Calculated properties

Q: What does r2SCAN ΔSCF give for the nearest metal to an H on metal at an O vacancy holding one H (charge -1; with two electrons trapped on metals) in In<sub>2</sub>O<sub>3</sub> with an amorphous structure (remark: not checked against measurements; a learned potential made the glass; most sites may ionize in a larger cell; some sites aren't minima in HSE06; some sites include a lasting rearrangement of the glass; most sites are probably less stable than at charge +1)?
A: The In 3d binding energy shift scatter (1σ, 9 sites where the selected atom is In) is 0.21 eV.

Q: What does HSE06 ΔSCF on r2SCAN geometries give for a metal with a share of the trapped electrons at an O vacancy holding one H (charge -1; with two electrons trapped on metals) in a-InZnO (In:Zn = 2:1) (remark: not checked against measurements; a learned potential made the glass; most sites may ionize in a larger cell; some sites aren't minima in HSE06; some sites include a lasting rearrangement of the glass; most sites are probably less stable than at charge +1)?
A: The In 3d binding energy shift scatter (1σ, 32 sites where the selected atom is In) is 0.21 eV and the Zn 2p binding energy shift scatter (1σ, 5 sites where the selected atom is Zn) is 0.29 eV.

Q: What does LAK ΔSCF on r2SCAN geometries give for the metal atom (of those within 4 Å) whose 1s level changes most at an O vacancy (charge +2) in a-InZnO (In:Zn = 1:2) (remark: not checked against measurements; a learned potential made the glass; some sites aren't minima in HSE06; some sites include a lasting rearrangement of the glass)?
A: The In 3d binding energy shift scatter (1σ, 9 sites where the selected atom is In) is 0.19 eV.

Task: estimate the r2SCAN ΔSCF result for a metal with a share of the trapped electrons at interstitial H (charge -1; with two electrons trapped on metals) in amorphous In-Ga oxide (In:Ga = 2:1) (remark: not checked against measurements; a learned potential made the glass; some sites may ionize in a larger cell; some sites aren't minima in HSE06; some sites include a lasting rearrangement of the glass; most sites are probably less stable than at charge +1).
Answer: In 3d binding energy shift scatter (1σ, 48 sites where the selected atom is In) 0.27 eV